DFT results

Ge3Si3N8 (R3) | GGA-PBEsol | ε(0) 10.6
YScAl2N4 (Pmm2), -2.25% biaxial strain in the (100) plane | PW91 | electron effective mass 0.35 m_0